Computed values

- trigonal AsIn3NSb [P3m1], uniaxially strained by -0.5% along [1-100]: TM calculated VBM–CBM gap 0.00 eV
- monoclinic Cl6HRu [C2/m], under 2 GPa pressure: PBEsol+DMFT largest local d moment surviving at long times in the paramagnet 2.196 Bohr magnetons, largest equal-time local magnetic moment of any d shell 2.565 Bohr magnetons
- 2H-YCuO2 [P63/mmc], +0.5% biaxial strain in the (0001) plane: r²SCAN strain perpendicular to the (0001) plane -0.324 %
- monoclinic Ca2In3Zn [Cm]: PBEsol (remark: without LO-TO splitting) highest phonon wavenumber at q = 0 (without LO–TO splitting) 181 cm^-1